1. ordered Al0.125Ga0.875As0.5Sb0.5 (space group P3m1, No. 156): DFT-PBEsol enthalpy of mixing ΔH_mix from the P3m1 end members Ga2AsSb and Al2AsSb 7.270 meV atom⁻¹